Computed values

- orthorhombic Rh$_2$CdGe$_3$ (Fmm2, orthorhombic): AM05 computed band gap 0.00 eV
- rhombohedral ordered NaCl$_{0.8}$Br$_{0.2}$ (R-3m, rhombohedral): PBE formation energy -1.82 eV per atom